Within HISS, H_O in a-GaZnO (Ga:Zn = 1:1) (24 sampled sites that can trap electrons, Fermi level at the conduction band minimum) (remark: a learned potential made the glass; not checked against measurements) is found to have a percentage of sites with q = -1 as the lowest-energy charge state of 71 % and a percentage of sites with q = +1 as the lowest-energy charge state of 29 %.